Task: estimate the r2SCAN result for LuBiO4 [P21/c] (-0.5% uniaxial strain along [001]).
Answer: energy relative to the unstrained cell 0.200 meV/atom and uniaxial stress, positive in tension -0.982 GPa

Task: estimate the r2SCAN result for half-Heusler BiNiEr.
Answer: elastic constant C12 40.20 GPa, elastic constant C44 45.97 GPa, largest spin moment on one atom 2.919 μB, Poisson's ratio (Hill average) 0.240, longitudinal speed of sound in a polycrystal 3.794 km/s and transverse speed of sound in a polycrystal 2.218 km/s

Q: What does SevenNet-l3i5 (machine-learned potential) give for NiGeO3 [R32]?
A: The volume is 10 Å³/atom.

Task: estimate the rVV10 result for triclinic C8H6N2O2Te4 [P-1, triclinic] (biaxial ε_∥ = +1.5%, (010) plane).
Answer: calculated band gap 0.0 eV

Task: estimate the r2SCAN result for tetragonal Ru2PO5 [I41/amd, tetragonal].
Answer: density 5.686 g/cm³, mean distance to the nearest neighbour 1.732 Å, lattice constant a 5.385 Å, lattice constant c 12.61 Å and mean distance from the Ru site to its 6 nearest neighbours 2.083 Å

Task: estimate the PET-OMat-S (machine-learned potential) result for orthorhombic ordered V2Al0.5Ga0.5 [Cmmm, orthorhombic] (remark: without LO-TO splitting).
Answer: highest zone-center phonon 351 cm-1

Q: What does WC give for orthorhombic Ti8SiGeC4S2 [Imm2, orthorhombic] (pressurized to 4 GPa)?
A: The density of states within about 0.4 eV of the Fermi level is 0.356 states/eV per atom.

Task: estimate the PBEsol result for cubic SnAu2Sb [Fd-3m, cubic] (remark: doubtful: the k-mesh, or the interpolation on it, may be too coarse).
Answer: density of states within about 0.4 eV of the Fermi level 0.413 states/eV per atom